DFT results

We ran r2SCAN+rVV10 on a (0001)-oriented hexagonal Na2LiP surface (space group P63/mmc) and found that its surface formation energy is 0.37 J/m2.
When a (11-20)-oriented rhombohedral BaSrNBr surface (space group R3m) is calculated with r²SCAN, the surface formation energy is 0.56 J/m2.
When the (041) surface of CaIrSn2 (space group Cmcm) is calculated with r²SCAN, the surface formation energy is 0.87 J/m2.
When a (011)-oriented triclinic SbPS4 surface (space group P-1) is calculated with r2SCAN+rVV10, the surface formation energy is 0.12 J/m2.
When a (111)-oriented cubic CsK2Sb surface is calculated with r2SCAN+rVV10, the surface formation energy is 0.30 J/m2.
We ran r²SCAN on a (114)-oriented tetragonal TiAl3 surface (space group I4/mmm) and found that its surface formation energy is 1.76 J/m2.
We ran r²SCAN on a (010)-oriented orthorhombic ZrIrZn surface (space group Cmcm) and found that its surface formation energy is 1.76 J/m2.
When a (100)-oriented orthorhombic Ba4FeNbO8 surface (space group Cmmm) is calculated with r²SCAN, the surface formation energy is 0.49 J/m2.
We ran r²SCAN on the (101) surface of ZrNiZn4 (space group Pmma) (no spin) and found that its surface formation energy is 1.58 J/m2.
When a (001)-oriented tetragonal Li2CaGeO4 surface (space group I-42m) is calculated with r²SCAN (remark: may be polar), the surface formation energy is 2.12 J/m2.
We ran r2SCAN+rVV10 on the (1-10) surface of CaH4As2O8 (space group P-1) and found that its surface formation energy is 0.55 J/m2.
When a (111)-oriented cubic V3Ga2N surface (space group P4132) is calculated with r²SCAN, the surface formation energy is 1.97 J/m2.